Crystal	Theory	Remark	Energy of the segregated solute minus that at its most stable site in bulk Mo [eV]
Cl diffusion along the Σ11 (113)[1-10] symmetric tilt grain boundary in bcc Mo	RPBE	the same calculation in r2SCAN missed its lab check	-2.20